compound	space group	system	functional	remark	result
TiMoC	R3m	(11-20) surface, 4.5 Å film	DFT (LDA)	-	density of states within about 0.2 eV of the Fermi energy 1.125 states/eV per atom
La4In3	R-3, #148	(10-10) surface plane, film thickness 8.4 Å	DFT-r2SCAN	-	density of states within about 0.2 eV of the Fermi energy 0.875 states/eV per atom
W2Co	I4/mcm, #140	-	AM05	-	density of states within about 0.2 eV of the Fermi energy 0.849 states/eV per atom
Rh4Al	I4/m	(110) surface, 16.9 Å film	DFT-HSE06	-	density of states within about 0.2 eV of the Fermi energy 0.582 states/eV per atom
Hf3Ti2In3	P6_3/mcm, #193	(11-20) surface plane, film thickness 8.2 Å	MS1	-	density of states within about 0.2 eV of the Fermi energy 1.441 states/eV per atom
BaMoSbO6	P312, #149	-	r2SCAN-L	-	density of states within about 0.2 eV of the Fermi energy 0.298 states/eV per atom
HfCuZn	P-6m2	(11-20) surface, 6.4 Å film	DFT-PBEsol	-	density of states within about 0.2 eV of the Fermi energy 0.876 states/eV per atom
MgY2Ga2	P4/mbm, #127	(100) surface plane, film thickness 14.6 Å	HISS+SOC	-	density of states within about 0.2 eV of the Fermi energy 0.550 states/eV per atom
CoPt2Cu	P4/mmm, #123	(110) surface plane, film thickness 5.7 Å	HLE17	-	density of states within about 0.2 eV of the Fermi energy 0.487 states/eV per atom; spin polarisation in the vicinity of the Fermi level -55.39 %; maximum atom-resolved spin moment 2.193 μ_B
SrNiSi2	R-3m	(10-10) surface, 4.5 Å film	TM	doubtful	density of states within about 0.2 eV of the Fermi energy 0.542 states/eV per atom
Ni2Si	-	(100) film, about 8 Å thick, with Co for the outermost Ni	SCAN+rVV10	-	density of states within about 0.2 eV of the Fermi energy 0.341 states/eV per atom; spin polarisation in the vicinity of the Fermi level -5.27 %; maximum atom-resolved spin moment 1.265 μ_B
FeNi5	Cmmm, #65	(010) surface plane, film thickness 20.8 Å	DFT (LDA)	-	density of states within about 0.2 eV of the Fermi energy 1.019 states/eV per atom; spin polarisation in the vicinity of the Fermi level -66.89 %; maximum atom-resolved spin moment 2.765 μ_B
Sc3As2Se	Immm, #71	(100) surface plane, film thickness 7.6 Å	DFT-HSE06	-	density of states within about 0.2 eV of the Fermi energy 0.378 states/eV per atom
Hf3ZrIn3	P63/m	(0001) surface, 7.5 Å film	HISS	-	density of states within about 0.2 eV of the Fermi energy 0.797 states/eV per atom
Ti3W3Al2	R32, #155	(10-10) surface plane, film thickness 6.1 Å	optB88-vdW	-	density of states within about 0.2 eV of the Fermi energy 0.951 states/eV per atom
HfTi6Sn4	R-3m	(10-11) surface, 14.3 Å film	HISS	-	density of states within about 0.2 eV of the Fermi energy 0.583 states/eV per atom